{"formula": "SrIn2H2", "sg": "P-3m1", "xc": "PBEsol", "elastic constant C33 [GPa]": 47.28, "elastic constant C44 [GPa]": 29.44, "isotropic Poisson ratio (VRH)": 0.207, "longitudinal sound velocity v_l (polycrystalline) [km/s]": 3.741, "polycrystalline transverse sound velocity [km/s]": 2.274, "Debye temperature from elastic wave velocities [K]": 281.5}
{"formula": "SnPb2S2I2", "sg": "C2/m, No. 12", "xc": "r²SCAN+SOC", "V/N [Å³/atom]": 34.7}
{"formula": "Ga5B3N6As2", "sg": "P3m1", "xc": "PBEsol", "ΔH_f [eV/atom]": -0.24}
{"formula": "Pt2CuAl", "sg": "P4/mmm", "xc": "AM05", "ΔH_f [eV/atom]": -0.70}
{"formula": "Li2BaAsP", "sg": "I4mm, No. 107", "xc": "SOGGA11-X", "V/N [Å³/atom]": 20.8}
{"formula": "molybdenum hemicarbide (Mo2C)", "sg": "R-3m, No. 166", "xc": "GAM", "V/N [Å³/atom]": 12.2}
{"formula": "PbSnSSe", "sg": "R-3m", "xc": "PET-MAD-S 1.6 (machine-learned potential)", "remark": "without LO-TO splitting", "highest phonon wavenumber at q = 0 (without LO–TO splitting) [1/cm]": 219}
{"formula": "Zn3S2Te", "sg": "I-4m2", "xc": "HSE06", "computed VBM–CBM gap [eV]": 2.18}